PBEsol gives substitutional Si on the Sb site (SiSb) in ordered AlAs₀.₅Sb₀.₅ in C2/m (site fraction 1/18) a mean density of states in a window of roughly ±0.4 eV centred on EF of 0.376 states/eV per atom.